| crystal | space group | lab value | functional | net moment [μB per atom] |
|---|---|---|---|---|
| nickel | Fm3̄m, No. 225 | saturation moment per atom 0.616 μB (fcc, ground state, T = 0) | PBEsol | 0.7 |